TiN(100) (bare) versus OH-terminated a-SiO2 at 4.1 per nm², initial uptake of tricarbonyl(trimethylenemethane)ruthenium after the inhibitor butylamine (100 Pa; a layer with a one-molecule gap in each cell wherever it stays), precursor at 10 Pa / transition-state theory on r2SCAN+rVV10 (no better than guessing on published processes) (remark: this method missed its lab check on sticking probabilities; first steps on ideal surfaces, not a film's selectivity; one patch of a glass that a learned potential made; the reference surface relaxed to a lower form; the slab has a lower form; this approach missed its lab check on selectivity; uptake on TiN(100) is rough) / decades of uptake selectivity, TiN(100) over SiO2, at 150 °C: -18.6